Calculated properties

We ran r²SCAN+rVV10 on 1-dimethylamino-2-methyl-2-propanol adsorbed on α-cristobalite SiO2(101) with 4.9 single silanols per nm² (coverage 0.61 per nm², intact) and found that its shortest hydrogen bond donated by surface O-H groups, H···N distance is 1.52 Å, its largest Δr(C–O) upon adsorption is 0.022 Å, its largest Δr(O–H) upon adsorption is 0.019 Å and its largest Δr(C–N) upon adsorption is 0.015 Å.